Calculated properties

When a Ga atom (bonded to 4 O and 1 H; to 5 O without the defect; 1.74 Å from the defect) at an O vacancy holding two H (charge +2; as one H on metal and a hydroxyl; the missing O was bonded to 3 Ga; nearest metals Ga at 1.8 Å, Ga at 1.9 Å, Ga at 2.3 Å, Ga at 3.0 Å and Ga at 3.7 Å) in amorphous Ga2O3 is calculated with r²SCAN (remark: such values missed their lab check; a learned potential made the glass), the ⁷¹Ga QCC (C_Q) is -9.0 MHz and the quadrupolar asymmetry parameter η$_Q$ is 0.78.

When a Ga atom (bonded to 4 O at 1.81 to 1.87 Å) in a-InGaO (In:Ga = 1:2) (defect-free, quenched sample 8) is calculated with HSE06 on r2SCAN geometries (remark: such values missed their lab check; a learned potential made the glass), the ⁷¹Ga QCC (C_Q) is 20.9 MHz.

When a Ga atom (bonded to 5 O; to 4 O without the defect; 2.48 Å from the defect) at an O vacancy holding two H (charge +2; as one H on metal and a hydroxyl; the missing O was bonded to 2 Ga and 1 Zn; nearest metals Ga at 1.8 Å, Ga at 1.9 Å, Zn at 2.6 Å, Ga at 2.9 Å and Ga at 3.7 Å) in amorphous In-Ga-Zn oxide (In:Ga:Zn = 1:4:1) is calculated with r²SCAN (remark: such values missed their lab check; a learned potential made the glass), the ⁷¹Ga QCC (C_Q) is 13.2 MHz and the quadrupolar asymmetry parameter η$_Q$ is 0.61.

We ran r²SCAN on a Ga atom (bonded to 5 O at 1.89 to 2.00 Å) in amorphous Ga-Zn oxide (Ga:Zn = 5:1) (defect-free, quenched sample 6) (remark: such values missed their lab check; a learned potential made the glass) and found that its ⁷¹Ga QCC (C_Q) is 12.1 MHz and its quadrupolar asymmetry parameter η$_Q$ is 0.52.

We ran r²SCAN on a Ga atom (bonded to 5 O; 3.26 Å from the defect) at an O vacancy holding one H (charge -1; as H on metal; the missing O was bonded to 1 Ga and 3 Zn; nearest metals Zn at 1.7 Å, Zn at 1.9 Å, Ga at 2.2 Å, Zn at 2.6 Å and Ga at 3.2 Å) in a-GaZnO (Ga:Zn = 1:1) (remark: such values missed their lab check; a learned potential made the glass; metals trap two of the electrons) and found that its ⁷¹Ga QCC (C_Q) is -14.2 MHz and its quadrupolar asymmetry parameter η$_Q$ is 0.57.

When a Ga atom (bonded to 6 O; to 5 O without the defect; 2.26 Å from the defect) at interstitial H (charge -1; as a hydroxyl; nearest metals Ga at 2.2 Å, Ga at 2.3 Å, Ga at 2.3 Å, Ga at 2.6 Å and Ga at 2.7 Å) in a-InGaO (In:Ga = 1:5) is calculated with r²SCAN (remark: such values missed their lab check; a learned potential made the glass; metals trap two of the electrons, and in HSE06 such forms are almost never as stable as charge +1; includes a lasting rearrangement of the glass), the ⁷¹Ga QCC (C_Q) is 17.6 MHz and the quadrupolar asymmetry parameter η$_Q$ is 0.14.

When a Ga atom (bonded to 4 O; 3.80 Å from the defect) at an O vacancy holding two H (charge 0; as two H on metals; the missing O was bonded to 2 Ga and 2 Zn; nearest metals Ga at 2.2 Å, Ga at 2.4 Å, Zn at 2.5 Å, Zn at 2.6 Å and Ga at 3.6 Å) in a-GaZnO (Ga:Zn = 2:1) is calculated with HSE06 on r2SCAN geometries (remark: such values missed their lab check; a learned potential made the glass; the sign means little, as η is near 1), the ⁷¹Ga QCC (C_Q) is -13.7 MHz.